DFT results

[HSE06+BSE] RbBaF3 (space group R3c): refractive index at 589 nm including excitonic effects = 1.531
[vdW-DF2] WMoRh₂ (space group Pmmm, no. 47): formation enthalpy = -0.1 eV atom⁻¹